Relaxed structures from a DFT study of the reaction O-BCl2* + H2O → O-BCl(OH)* + HCl (co-reactant's ligand exchange; following O-H* + BCl3 → O-BCl2* + HCl; the grafted B is bonded to one O of the surface) on hydroxylated α-Al2O3(0001), with 15.3 bridging OH per nm²

They can include metastable forms, forms that only their symmetry keeps from distorting, and reference structures, such as a clean host or a free molecule. Many lattices were held, and may come from another functional. Learned potentials proposed many of the starting structures, and made any amorphous part.

A slab (49 Al, 1 B, 2 Cl, 20 H and 84 O atoms), relaxed in r2SCAN+rVV10 with the first 35 atoms held:
156
Lattice="12.5758 0 0 -6.2879 10.891 0 0 0 22.5" pbc="T T F"
Al 0.001 0 6
Al 8.085 1.556 6
Al 3.594 3.112 6
Al -0.897 4.668 6
Al 7.187 6.224 6
Al 2.696 7.78 6
Al -1.796 9.335 6
O 11.002 0.59 6.137
O 1.299 1.069 6.137
O 3.871 1.453 6.137
O 6.511 2.146 6.137
O 9.383 2.625 6.137
O -0.621 3.009 6.137
O 2.019 3.702 6.137
O 4.892 4.181 6.137
O 7.464 4.565 6.137
O -2.472 5.258 6.137
O 0.401 5.737 6.137
O 2.972 6.121 6.137
O 5.612 6.814 6.137
O -4.091 7.293 6.137
O -1.519 7.677 6.137
O 1.121 8.369 6.137
O 3.994 8.848 6.137
O 6.565 9.233 6.137
O -3.37 9.925 6.137
O -0.498 10.404 6.137
O 2.074 10.788 6.137
Al 5.39 1.038 7.002
Al 0.899 2.594 7.002
Al 8.984 4.149 7.002
Al 4.492 5.705 7.002
Al 0.001 7.261 7.002
Al -4.49 8.817 7.002
Al 3.594 10.373 7.002
Al 2.695 0.519 7.277
Al 10.779 2.075 7.277
Al 6.289 3.632 7.278
Al 1.798 5.187 7.279
Al -2.695 6.742 7.279
Al 5.391 8.299 7.281
Al 0.899 9.856 7.278
O 4.278 0.066 8.278
O 6.788 0.56 8.276
O 9.599 0.933 8.275
O -0.214 1.622 8.277
O 2.297 2.113 8.271
O 5.108 2.488 8.275
O 7.87 3.179 8.277
O 10.381 3.671 8.272
O 0.617 4.046 8.277
O 3.375 4.738 8.286
O 5.887 5.226 8.273
O 8.7 5.6 8.275
O -1.11 6.29 8.281
O 1.4 6.785 8.282
O 4.201 7.15 8.287
O 6.97 7.847 8.276
O -3.091 8.338 8.275
O -0.278 8.711 8.281
O 2.475 9.403 8.281
O 4.99 9.894 8.275
O -4.773 10.267 8.275
Al 8.088 1.557 9.149
Al 3.597 3.105 9.146
Al -0.899 4.663 9.147
Al 7.185 6.222 9.148
Al -1.794 9.335 9.149
Al -6.286 10.888 9.15
Al 2.691 7.785 9.156
Al 5.393 1.037 9.608
Al 0.893 2.585 9.6
Al 8.981 4.152 9.606
Al 4.485 5.707 9.614
Al -0.001 7.264 9.609
Al -4.492 8.82 9.605
Al 3.593 10.378 9.607
O -0.621 3.24 10.45
O 2.211 3.571 10.446
O 3.808 8.739 10.449
O 8.361 0.129 10.454
O 11.189 0.482 10.461
O 1.114 0.962 10.459
O 3.875 1.674 10.459
O 6.697 2.036 10.463
O 9.2 2.524 10.461
O 4.706 4.074 10.459
O 7.462 4.79 10.456
O -2.282 5.149 10.454
O 0.231 5.646 10.477
O 2.942 6.343 10.501
O 5.8 6.701 10.453
O 8.297 7.188 10.454
O -1.519 7.905 10.459
O 1.302 8.245 10.495
O 6.565 9.46 10.453
O -3.182 9.815 10.459
O -0.679 10.298 10.464
Al 2.698 0.517 11.385
Al 10.786 2.082 11.385
Al 6.294 3.632 11.386
Al 1.806 5.13 11.356
Al -2.703 6.744 11.374
Al 5.404 8.302 11.381
Al 0.905 9.861 11.385
Al 12.555 0.023 11.72
Al 8.067 1.582 11.717
Al 3.585 3.125 11.715
Al -0.918 4.701 11.714
Al 7.162 6.245 11.716
Al 2.703 7.815 11.73
Al -1.817 9.356 11.714
O 0.636 4.244 12.524
O 4.252 7.323 12.518
O 6.942 0.447 12.607
H 4.82 0.607 12.647
O 9.61 1.111 12.561
O -0.417 1.55 12.617
O 2.445 2.005 12.594
H 0.344 2.156 12.635
O 5.119 2.657 12.565
O 7.663 3.102 12.621
O -2.032 3.566 12.603
H 8.414 3.721 12.644
O 3.159 4.656 12.593
O 6.036 5.112 12.597
H 3.902 5.285 12.629
O 8.705 5.765 12.55
O -1.341 6.224 12.599
H -0.636 6.889 12.644
O 6.774 7.771 12.612
O -2.952 8.229 12.593
H 7.533 8.38 12.637
O -0.278 8.88 12.587
O 2.284 9.35 12.586
O 5.135 9.785 12.588
H 3.037 9.966 12.63
O -4.765 10.44 12.556
O -2.217 10.876 12.622
O 1.644 6.754 12.865
H 7.348 0.167 13.433
H 2.809 1.734 13.442
H -1.645 3.295 13.44
H 6.412 4.842 13.44
H -2.589 7.95 13.438
H 5.466 9.499 13.443
H 9.776 1.36 13.471
H 5.287 2.907 13.474
H 0.795 4.433 13.453
H 8.89 5.995 13.461
H 4.386 7.495 13.452
H -0.169 9.23 13.474
H -4.594 10.666 13.471
B 1.67 6.751 14.171
Cl 0.552 5.775 15.191
Cl 2.779 7.713 15.207

A slab (49 Al, 1 B, 2 Cl, 22 H and 85 O atoms), relaxed in r2SCAN+rVV10 with the first 35 atoms held:
159
Lattice="12.5758 0 0 -6.2879 10.891 0 0 0 22.5" pbc="T T F"
Al 0.001 0 6
Al 8.085 1.556 6
Al 3.594 3.112 6
Al -0.897 4.668 6
Al 7.187 6.224 6
Al 2.696 7.78 6
Al -1.796 9.335 6
O 11.002 0.59 6.137
O 1.299 1.069 6.137
O 3.871 1.453 6.137
O 6.511 2.146 6.137
O 9.383 2.625 6.137
O -0.621 3.009 6.137
O 2.019 3.702 6.137
O 4.892 4.181 6.137
O 7.464 4.565 6.137
O -2.472 5.258 6.137
O 0.401 5.737 6.137
O 2.972 6.121 6.137
O 5.612 6.814 6.137
O -4.091 7.293 6.137
O -1.519 7.677 6.137
O 1.121 8.369 6.137
O 3.994 8.848 6.137
O 6.565 9.233 6.137
O -3.37 9.925 6.137
O -0.498 10.404 6.137
O 2.074 10.788 6.137
Al 5.39 1.038 7.002
Al 0.899 2.594 7.002
Al 8.984 4.149 7.002
Al 4.492 5.705 7.002
Al 0.001 7.261 7.002
Al -4.49 8.817 7.002
Al 3.594 10.373 7.002
Al 2.696 0.518 7.277
Al 10.779 2.074 7.277
Al 6.29 3.632 7.279
Al 1.798 5.188 7.279
Al -2.696 6.743 7.279
Al 5.391 8.298 7.281
Al 0.898 9.856 7.279
O 4.28 0.067 8.277
O 6.789 0.56 8.276
O 9.599 0.933 8.275
O -0.214 1.622 8.277
O 2.298 2.113 8.27
O 5.109 2.487 8.275
O 7.87 3.178 8.278
O 10.381 3.671 8.273
O 0.617 4.047 8.277
O 3.375 4.737 8.286
O 5.887 5.226 8.272
O 8.701 5.599 8.276
O -1.11 6.29 8.282
O 1.399 6.785 8.283
O 4.2 7.151 8.287
O 6.969 7.847 8.274
O -3.091 8.338 8.274
O -0.28 8.71 8.284
O 2.474 9.403 8.282
O 4.989 9.895 8.275
O -4.774 10.267 8.273
Al 3.599 3.104 9.145
Al -0.899 4.664 9.143
Al 7.184 6.222 9.148
Al -6.286 10.887 9.149
Al 8.088 1.558 9.151
Al 2.691 7.786 9.157
Al -1.797 9.336 9.152
Al 5.394 1.035 9.608
Al 0.894 2.584 9.597
Al 8.981 4.155 9.609
Al 4.487 5.706 9.613
Al -0.003 7.266 9.609
Al -4.492 8.819 9.605
Al 3.592 10.379 9.608
O -0.621 3.24 10.447
O 2.214 3.568 10.442
O 8.293 7.184 10.446
O 3.807 8.739 10.449
O 8.361 0.129 10.456
O 11.188 0.483 10.461
O 1.113 0.963 10.457
O 3.876 1.673 10.458
O 6.698 2.036 10.464
O 9.202 2.526 10.462
O 4.707 4.073 10.459
O 7.46 4.789 10.455
O -2.28 5.153 10.464
O 0.233 5.647 10.478
O 2.943 6.343 10.503
O 5.798 6.7 10.451
O -1.522 7.898 10.467
O 1.302 8.243 10.499
O 6.565 9.461 10.451
O -3.181 9.819 10.451
O -0.679 10.296 10.467
Al 1.813 5.125 11.347
Al 2.698 0.515 11.382
Al 10.786 2.083 11.385
Al 6.295 3.633 11.387
Al -2.719 6.748 11.389
Al 5.405 8.301 11.377
Al 0.904 9.862 11.388
Al 12.554 0.023 11.718
Al 8.067 1.584 11.72
Al 3.588 3.121 11.714
Al -0.907 4.693 11.703
Al 7.163 6.243 11.717
Al 2.703 7.817 11.732
Al -1.821 9.351 11.721
O 0.647 4.238 12.511
O 4.251 7.325 12.52
O 6.941 0.448 12.607
H 4.822 0.603 12.645
O 9.611 1.117 12.563
O -0.417 1.552 12.614
O 2.448 2.004 12.595
H 0.349 2.153 12.631
O 5.12 2.655 12.565
O 7.663 3.104 12.62
O -2.022 3.576 12.608
O 3.163 4.656 12.59
O 6.033 5.113 12.595
H 3.911 5.279 12.621
O 8.7 5.778 12.565
O -1.299 6.228 12.607
H -0.61 6.917 12.595
O 6.771 7.774 12.604
O -2.967 8.234 12.564
H 7.536 8.377 12.624
O -0.276 8.871 12.583
O 2.284 9.352 12.589
O 5.135 9.786 12.589
H 3.038 9.966 12.633
O -4.767 10.445 12.556
O -2.218 10.875 12.622
H 8.406 3.734 12.653
O 1.65 6.754 12.88
H 7.335 0.168 13.439
H 2.821 1.723 13.436
H -1.636 3.292 13.441
H 0.824 4.399 13.442
H 6.404 4.855 13.444
H 5.482 9.493 13.436
H 9.776 1.36 13.474
H 5.293 2.905 13.473
H 8.833 6.012 13.492
H 4.399 7.5 13.452
H -2.816 8.028 13.495
H -0.177 9.192 13.482
H -4.598 10.67 13.471
H -1.897 6.367 14.192
B 1.709 6.733 14.182
O -2.542 6.678 14.879
Cl 0.681 5.657 15.218
Cl 2.765 7.744 15.22
H -2.123 6.54 15.732

A slab (49 Al, 1 B, 2 Cl, 22 H and 85 O atoms), relaxed in r2SCAN+rVV10 with the first 35 atoms held:
159
Lattice="12.5758 0 0 -6.2879 10.891 0 0 0 22.5" pbc="T T F"
Al 0.001 0 6
Al 8.085 1.556 6
Al 3.594 3.112 6
Al -0.897 4.668 6
Al 7.187 6.224 6
Al 2.696 7.78 6
Al -1.796 9.335 6
O 11.002 0.59 6.137
O 1.299 1.069 6.137
O 3.871 1.453 6.137
O 6.511 2.146 6.137
O 9.383 2.625 6.137
O -0.621 3.009 6.137
O 2.019 3.702 6.137
O 4.892 4.181 6.137
O 7.464 4.565 6.137
O -2.472 5.258 6.137
O 0.401 5.737 6.137
O 2.972 6.121 6.137
O 5.612 6.814 6.137
O -4.091 7.293 6.137
O -1.519 7.677 6.137
O 1.121 8.369 6.137
O 3.994 8.848 6.137
O 6.565 9.233 6.137
O -3.37 9.925 6.137
O -0.498 10.404 6.137
O 2.074 10.788 6.137
Al 5.39 1.038 7.002
Al 0.899 2.594 7.002
Al 8.984 4.149 7.002
Al 4.492 5.705 7.002
Al 0.001 7.261 7.002
Al -4.49 8.817 7.002
Al 3.594 10.373 7.002
Al 2.696 0.52 7.277
Al 10.78 2.073 7.278
Al 6.289 3.631 7.279
Al 1.8 5.188 7.28
Al -2.696 6.743 7.278
Al 5.389 8.298 7.282
Al 0.9 9.855 7.279
O 4.276 0.065 8.275
O 6.788 0.56 8.274
O 9.6 0.934 8.273
O -0.214 1.624 8.277
O 2.298 2.113 8.269
O 5.108 2.485 8.271
O 7.871 3.181 8.279
O 10.38 3.676 8.277
O 0.617 4.047 8.276
O 3.376 4.738 8.281
O 5.891 5.227 8.271
O 8.703 5.602 8.281
O -1.111 6.288 8.283
O 1.399 6.783 8.282
O 4.202 7.15 8.288
O 6.969 7.847 8.277
O -3.092 8.337 8.276
O -0.282 8.708 8.279
O 2.476 9.401 8.282
O 4.99 9.894 8.275
O -4.775 10.267 8.277
Al 8.09 1.556 9.15
Al 3.597 3.109 9.143
Al -0.893 4.663 9.141
Al 7.179 6.223 9.147
Al -1.797 9.336 9.144
Al 12.574 0 9.151
Al 2.695 7.783 9.171
Al 5.393 1.039 9.604
Al 0.903 2.589 9.604
Al 8.982 4.153 9.608
Al 4.48 5.705 9.618
Al 0.006 7.259 9.596
Al -4.501 8.826 9.604
Al 3.593 10.368 9.61
O 8.362 0.132 10.446
O -0.627 3.236 10.443
O 2.215 3.579 10.442
O 4.721 4.065 10.442
O 11.187 0.482 10.459
O 1.113 0.962 10.46
O 3.874 1.668 10.454
O 6.701 2.036 10.46
O 9.202 2.528 10.464
O 7.469 4.796 10.463
O -2.28 5.156 10.481
O 0.228 5.642 10.485
O 2.946 6.342 10.5
O 5.794 6.7 10.462
O 8.29 7.193 10.453
O -1.522 7.889 10.463
O 1.3 8.237 10.482
O 3.804 8.734 10.458
O 6.56 9.458 10.462
O -3.183 9.812 10.459
O -0.681 10.293 10.453
Al 2.697 0.518 11.389
Al 10.781 2.076 11.38
Al 6.297 3.63 11.386
Al 1.82 5.15 11.409
Al -2.729 6.752 11.358
Al 5.383 8.299 11.401
Al 0.913 9.859 11.37
Al 12.553 0.019 11.72
Al 8.063 1.578 11.721
Al 3.594 3.117 11.699
Al -0.893 4.668 11.698
Al 7.154 6.246 11.714
Al -1.809 9.37 11.708
Al 2.672 7.78 11.765
H -0.578 6.945 12.295
O 0.638 4.217 12.524
O -0.266 8.868 12.538
O 6.936 0.441 12.594
O 9.612 1.121 12.557
O -0.419 1.553 12.611
O 2.445 2.006 12.585
H 0.347 2.155 12.619
O 5.126 2.647 12.555
O 7.666 3.1 12.622
O -2.017 3.584 12.625
O 3.198 4.636 12.558
O 6.042 5.111 12.597
H 3.922 5.278 12.647
O 8.718 5.792 12.572
O -1.227 6.271 12.597
O 4.234 7.332 12.556
O 6.773 7.77 12.617
O -2.938 8.229 12.583
H 7.511 8.403 12.63
O 2.271 9.345 12.565
O 5.129 9.791 12.593
H 3.038 9.94 12.626
O -4.768 10.439 12.564
O -2.217 10.875 12.622
H 4.82 0.605 12.657
H 8.421 3.711 12.659
O 1.627 6.677 12.838
H 7.308 0.146 13.431
H -1.597 3.252 13.424
H 9.776 1.33 13.477
H 2.787 1.772 13.452
H 5.273 2.903 13.466
H 0.917 4.267 13.452
H 6.391 4.843 13.451
H 8.793 6.121 13.469
H 4.316 7.508 13.497
H -2.625 8.033 13.468
H -0.079 9.05 13.462
H 5.436 9.514 13.461
H -4.609 10.696 13.474
H -0.658 6.513 13.861
B 1.505 6.662 14.2
O -0.017 6.913 14.621
Cl 1.776 4.978 15.182
Cl 2.473 7.902 15.217
H -0.147 6.446 15.459

A slab (49 Al, 1 B, 2 Cl, 22 H and 85 O atoms), relaxed in r2SCAN+rVV10 with the first 35 atoms held:
159
Lattice="12.5758 0 0 -6.2879 10.891 0 0 0 22.5" pbc="T T F"
Al 0.001 0 6
Al 8.085 1.556 6
Al 3.594 3.112 6
Al -0.897 4.668 6
Al 7.187 6.224 6
Al 2.696 7.78 6
Al -1.796 9.335 6
O 11.002 0.59 6.137
O 1.299 1.069 6.137
O 3.871 1.453 6.137
O 6.511 2.146 6.137
O 9.383 2.625 6.137
O -0.621 3.009 6.137
O 2.019 3.702 6.137
O 4.892 4.181 6.137
O 7.464 4.565 6.137
O -2.472 5.258 6.137
O 0.401 5.737 6.137
O 2.972 6.121 6.137
O 5.612 6.814 6.137
O -4.091 7.293 6.137
O -1.519 7.677 6.137
O 1.121 8.369 6.137
O 3.994 8.848 6.137
O 6.565 9.233 6.137
O -3.37 9.925 6.137
O -0.498 10.404 6.137
O 2.074 10.788 6.137
Al 5.39 1.038 7.002
Al 0.899 2.594 7.002
Al 8.984 4.149 7.002
Al 4.492 5.705 7.002
Al 0.001 7.261 7.002
Al -4.49 8.817 7.002
Al 3.594 10.373 7.002
Al 2.695 0.519 7.278
Al 10.779 2.074 7.278
Al 6.289 3.631 7.28
Al 1.798 5.187 7.279
Al -2.695 6.742 7.278
Al 5.39 8.299 7.28
Al 0.899 9.856 7.279
O 4.277 0.067 8.278
O 6.788 0.559 8.277
O 9.598 0.933 8.276
O -0.214 1.624 8.276
O 2.297 2.115 8.273
O 5.107 2.487 8.276
O 7.87 3.178 8.28
O 10.38 3.672 8.274
O 0.617 4.047 8.277
O 3.377 4.737 8.281
O 5.889 5.226 8.272
O 8.701 5.6 8.277
O -1.111 6.289 8.282
O 1.398 6.784 8.281
O 4.204 7.152 8.282
O 6.971 7.847 8.275
O -3.091 8.338 8.275
O -0.281 8.71 8.28
O 2.477 9.403 8.279
O 4.991 9.895 8.274
O -4.774 10.267 8.276
Al 0 0.001 9.149
Al 3.595 3.11 9.147
Al -0.897 4.663 9.143
Al 7.183 6.222 9.146
Al -1.795 9.335 9.147
Al 8.087 1.555 9.153
Al 2.695 7.784 9.153
Al 5.391 1.038 9.609
Al 0.897 2.593 9.605
Al 8.98 4.149 9.608
Al 4.486 5.706 9.613
Al 0.004 7.262 9.605
Al -4.496 8.821 9.603
Al 3.593 10.375 9.608
O -0.63 3.235 10.446
O 8.363 0.125 10.459
O 11.187 0.48 10.459
O 1.112 0.963 10.458
O 3.869 1.675 10.461
O 6.699 2.033 10.464
O 9.201 2.524 10.466
O 2.212 3.585 10.451
O 4.71 4.072 10.457
O 7.464 4.79 10.46
O -2.285 5.15 10.466
O 0.224 5.638 10.481
O 2.953 6.345 10.479
O 5.801 6.7 10.452
O 8.294 7.188 10.452
O -1.52 7.896 10.465
O 1.305 8.253 10.479
O 3.809 8.74 10.451
O 6.563 9.458 10.454
O -3.183 9.815 10.457
O -0.681 10.296 10.464
Al 2.692 0.52 11.385
Al 10.786 2.077 11.391
Al 6.294 3.628 11.389
Al 1.816 5.169 11.388
Al -2.72 6.744 11.367
Al 5.401 8.296 11.39
Al 0.908 9.856 11.387
Al 12.549 0.009 11.716
Al 8.068 1.578 11.723
Al 3.584 3.128 11.711
Al -0.912 4.681 11.702
Al 7.157 6.24 11.715
Al 2.705 7.808 11.724
Al -1.821 9.366 11.711
H -0.63 6.955 12.434
O 0.636 4.29 12.532
O 4.248 7.321 12.517
O 6.942 0.439 12.606
H 4.811 0.615 12.649
O 9.612 1.116 12.568
O -0.42 1.535 12.611
O 2.425 2.019 12.595
H 0.371 2.098 12.624
O 5.117 2.648 12.559
O 7.66 3.097 12.623
O -2.012 3.573 12.624
O 3.167 4.644 12.604
O 6.034 5.11 12.596
O 8.709 5.773 12.561
O -1.291 6.252 12.597
O 6.777 7.766 12.612
O -2.953 8.229 12.585
H 7.531 8.38 12.633
O -0.283 8.872 12.574
O 2.276 9.328 12.612
O 5.131 9.778 12.588
O -4.766 10.44 12.554
O -2.225 10.882 12.62
H 8.411 3.716 12.662
H 3.906 5.274 12.668
O 1.612 6.721 12.726
H 3.032 9.94 12.658
H 7.334 0.167 13.441
H 0.902 3.957 13.39
H 9.782 1.366 13.478
H 2.773 1.755 13.451
H 5.29 2.886 13.471
H -1.621 3.305 13.464
H 6.383 4.852 13.454
H 8.837 6.043 13.472
H 4.352 7.429 13.466
H -2.618 7.986 13.452
H -0.156 9.173 13.476
H 5.448 9.499 13.451
H -4.597 10.651 13.473
H -0.422 6.155 14.011
B 1.469 6.633 14.047
O 0.305 6.274 14.681
Cl 2.788 6.997 15.226
H 0.226 4.811 15.431
Cl 0.07 3.515 15.706

A slab (49 Al, 1 B, 2 Cl, 22 H and 85 O atoms), relaxed in r2SCAN+rVV10 with the first 35 atoms held:
159
Lattice="12.5758 0 0 -6.2879 10.891 0 0 0 22.5" pbc="T T F"
Al 0.001 0 6
Al 8.085 1.556 6
Al 3.594 3.112 6
Al -0.897 4.668 6
Al 7.187 6.224 6
Al 2.696 7.78 6
Al -1.796 9.335 6
O 11.002 0.59 6.137
O 1.299 1.069 6.137
O 3.871 1.453 6.137
O 6.511 2.146 6.137
O 9.383 2.625 6.137
O -0.621 3.009 6.137
O 2.019 3.702 6.137
O 4.892 4.181 6.137
O 7.464 4.565 6.137
O -2.472 5.258 6.137
O 0.401 5.737 6.137
O 2.972 6.121 6.137
O 5.612 6.814 6.137
O -4.091 7.293 6.137
O -1.519 7.677 6.137
O 1.121 8.369 6.137
O 3.994 8.848 6.137
O 6.565 9.233 6.137
O -3.37 9.925 6.137
O -0.498 10.404 6.137
O 2.074 10.788 6.137
Al 5.39 1.038 7.002
Al 0.899 2.594 7.002
Al 8.984 4.149 7.002
Al 4.492 5.705 7.002
Al 0.001 7.261 7.002
Al -4.49 8.817 7.002
Al 3.594 10.373 7.002
Al 2.696 0.518 7.277
Al 10.778 2.075 7.278
Al 6.29 3.631 7.278
Al 1.797 5.188 7.279
Al -2.694 6.742 7.279
Al 5.391 8.299 7.281
Al 0.898 9.856 7.279
O 4.277 0.067 8.276
O 6.789 0.56 8.276
O 9.597 0.932 8.278
O -0.215 1.621 8.277
O 2.297 2.112 8.27
O 5.108 2.488 8.273
O 7.872 3.179 8.276
O 10.382 3.67 8.273
O 0.617 4.046 8.278
O 3.374 4.738 8.287
O 5.888 5.226 8.272
O 8.701 5.6 8.275
O -1.109 6.29 8.281
O 1.4 6.787 8.286
O 4.201 7.151 8.289
O 6.971 7.846 8.274
O -3.091 8.339 8.273
O -0.276 8.71 8.282
O 2.474 9.403 8.284
O 4.988 9.894 8.275
O -4.774 10.267 8.274
Al 3.598 3.103 9.143
Al -0.899 4.664 9.146
Al 7.186 6.222 9.146
Al 6.289 10.886 9.149
Al 8.085 1.559 9.153
Al 2.692 7.788 9.158
Al -1.794 9.335 9.15
Al 5.395 1.036 9.608
Al 0.89 2.582 9.598
Al 8.982 4.15 9.607
Al 4.488 5.706 9.612
Al 0 7.269 9.613
Al -4.49 8.819 9.603
Al 3.589 10.38 9.609
O 2.211 3.565 10.442
O 5.804 6.701 10.447
O 8.357 0.122 10.465
O 11.188 0.482 10.463
O 1.113 0.961 10.458
O 3.876 1.675 10.458
O 6.7 2.044 10.452
O 9.201 2.522 10.463
O -0.619 3.241 10.452
O 4.705 4.075 10.459
O 7.463 4.79 10.456
O -2.281 5.149 10.454
O 0.233 5.647 10.477
O 2.939 6.341 10.5
O 8.298 7.188 10.453
O -1.521 7.903 10.456
O 1.307 8.247 10.512
O 3.805 8.741 10.454
O 6.566 9.46 10.451
O -3.184 9.813 10.458
O -0.683 10.293 10.456
Al 1.806 5.119 11.336
Al 2.699 0.515 11.382
Al 10.786 2.083 11.389
Al 6.295 3.631 11.384
Al -2.702 6.746 11.374
Al 5.41 8.303 11.373
Al 0.889 9.865 11.403
Al 12.556 0.024 11.72
Al 8.065 1.579 11.724
Al 3.586 3.122 11.714
Al -0.92 4.704 11.716
Al 7.164 6.245 11.714
Al 2.709 7.806 11.734
Al -1.814 9.355 11.719
O 0.639 4.257 12.524
O 4.266 7.317 12.497
O 6.914 0.462 12.562
H 4.824 0.603 12.629
O 9.612 1.108 12.56
O -0.415 1.55 12.618
O 2.444 2.006 12.594
H 0.351 2.151 12.635
O 5.116 2.666 12.568
O 7.663 3.102 12.622
O -2.031 3.567 12.604
H 8.414 3.72 12.646
O 3.154 4.659 12.587
O 6.038 5.114 12.597
H 3.902 5.282 12.616
O 8.706 5.765 12.551
O -1.339 6.228 12.597
H -0.637 6.897 12.647
O 6.777 7.772 12.609
O -2.952 8.23 12.594
H 7.538 8.378 12.636
O -0.278 8.887 12.585
O 2.318 9.351 12.62
O 5.138 9.783 12.588
H 3.064 9.982 12.605
O -4.765 10.439 12.555
O -2.22 10.881 12.614
O 1.66 6.78 12.905
H 2.816 1.727 13.435
H -1.652 3.292 13.444
H 6.42 4.84 13.435
H 4.429 7.434 13.434
H -2.584 7.958 13.44
H 5.478 9.488 13.437
H 7.046 0.291 13.503
H 9.759 1.334 13.48
H 5.28 2.924 13.476
H 0.802 4.425 13.455
H 8.891 6.003 13.46
H -0.156 9.175 13.502
H -4.588 10.661 13.469
B 1.728 6.667 14.2
H 1.689 9.553 14.197
O 1.025 9.856 14.869
Cl 0.492 5.84 15.206
Cl 3.049 7.322 15.258
H 1.311 9.501 15.715

A slab (49 Al, 1 B, 2 Cl, 22 H and 85 O atoms), relaxed in r2SCAN+rVV10 with the first 35 atoms held:
159
Lattice="12.5758 0 0 -6.2879 10.891 0 0 0 22.5" pbc="T T F"
Al 0.001 0 6
Al 8.085 1.556 6
Al 3.594 3.112 6
Al -0.897 4.668 6
Al 7.187 6.224 6
Al 2.696 7.78 6
Al -1.796 9.335 6
O 11.002 0.59 6.137
O 1.299 1.069 6.137
O 3.871 1.453 6.137
O 6.511 2.146 6.137
O 9.383 2.625 6.137
O -0.621 3.009 6.137
O 2.019 3.702 6.137
O 4.892 4.181 6.137
O 7.464 4.565 6.137
O -2.472 5.258 6.137
O 0.401 5.737 6.137
O 2.972 6.121 6.137
O 5.612 6.814 6.137
O -4.091 7.293 6.137
O -1.519 7.677 6.137
O 1.121 8.369 6.137
O 3.994 8.848 6.137
O 6.565 9.233 6.137
O -3.37 9.925 6.137
O -0.498 10.404 6.137
O 2.074 10.788 6.137
Al 5.39 1.038 7.002
Al 0.899 2.594 7.002
Al 8.984 4.149 7.002
Al 4.492 5.705 7.002
Al 0.001 7.261 7.002
Al -4.49 8.817 7.002
Al 3.594 10.373 7.002
Al 2.696 0.518 7.277
Al 10.779 2.074 7.278
Al 6.29 3.632 7.279
Al 1.797 5.188 7.278
Al -2.695 6.742 7.279
Al 5.392 8.299 7.282
Al 0.898 9.856 7.279
O 4.279 0.066 8.277
O 6.788 0.561 8.275
O 9.599 0.932 8.275
O -0.214 1.622 8.278
O 2.296 2.113 8.269
O 5.109 2.488 8.273
O 7.87 3.179 8.278
O 10.381 3.671 8.272
O 0.616 4.047 8.277
O 3.375 4.739 8.285
O 5.888 5.227 8.273
O 8.7 5.6 8.276
O -1.11 6.29 8.281
O 1.401 6.785 8.284
O 4.2 7.15 8.289
O 6.97 7.846 8.277
O -3.091 8.338 8.275
O -0.278 8.711 8.282
O 2.474 9.403 8.282
O 4.99 9.894 8.276
O -4.773 10.267 8.275
Al 3.598 3.105 9.136
Al -0.9 4.663 9.144
Al -1.796 9.336 9.15
Al 8.087 1.557 9.151
Al 7.185 6.222 9.151
Al 2.691 7.787 9.156
Al -6.285 10.888 9.152
Al 5.394 1.037 9.609
Al 0.893 2.583 9.6
Al 8.978 4.152 9.608
Al 4.488 5.706 9.612
Al -0.002 7.267 9.609
Al -4.49 8.819 9.607
Al 3.593 10.379 9.608
O 3.868 1.67 10.448
O -0.619 3.241 10.45
O 2.213 3.576 10.44
O 3.808 8.737 10.449
O 8.362 0.128 10.454
O 11.189 0.482 10.461
O 1.114 0.962 10.46
O 6.698 2.037 10.463
O 9.202 2.524 10.461
O 4.705 4.073 10.457
O 7.46 4.79 10.46
O -2.281 5.15 10.454
O 0.23 5.648 10.475
O 2.943 6.339 10.509
O 5.799 6.701 10.454
O 8.297 7.186 10.456
O -1.519 7.904 10.461
O 1.303 8.243 10.498
O 6.567 9.46 10.456
O -3.183 9.815 10.46
O -0.677 10.297 10.462
Al 1.801 5.128 11.344
Al 2.698 0.516 11.401
Al 10.787 2.082 11.385
Al 6.293 3.628 11.403
Al -2.704 6.745 11.378
Al 5.407 8.301 11.38
Al 0.905 9.863 11.388
Al 12.556 0.024 11.722
Al 8.068 1.584 11.719
Al 3.593 3.107 11.69
Al -0.92 4.702 11.711
Al 7.162 6.241 11.722
Al 2.704 7.818 11.731
Al -1.816 9.358 11.714
O 0.641 4.252 12.523
O 4.252 7.322 12.521
O 6.943 0.447 12.605
O 9.612 1.111 12.561
O -0.416 1.552 12.616
O 2.444 2.017 12.583
H 0.351 2.151 12.631
O 5.116 2.659 12.555
O 7.668 3.103 12.621
O -2.028 3.567 12.604
H 8.416 3.725 12.646
O 3.177 4.658 12.596
O 6.025 5.116 12.594
H 3.927 5.286 12.588
O 8.706 5.765 12.553
O -1.337 6.223 12.604
H -0.637 6.894 12.644
O 6.773 7.77 12.614
O -2.952 8.23 12.59
H 7.532 8.379 12.643
O -0.278 8.88 12.59
O 2.285 9.351 12.588
O 5.136 9.783 12.589
H 3.036 9.969 12.633
O -4.768 10.444 12.567
O -2.218 10.874 12.618
H 4.807 0.618 12.659
O 1.65 6.756 12.877
H 7.336 0.181 13.441
H -1.642 3.291 13.44
H -2.6 7.96 13.443
H 5.478 9.5 13.442
H 9.775 1.36 13.472
H 2.757 1.856 13.481
H 5.193 2.844 13.496
H 0.766 4.456 13.455
H 6.344 4.836 13.457
H 8.888 5.986 13.466
H 4.396 7.508 13.451
H -0.177 9.245 13.473
H -4.59 10.696 13.475
H 3.342 3.962 14.239
B 1.685 6.755 14.18
O 3.648 3.349 14.944
Cl 0.613 5.726 15.209
Cl 2.778 7.731 15.216
H 3.358 3.74 15.773
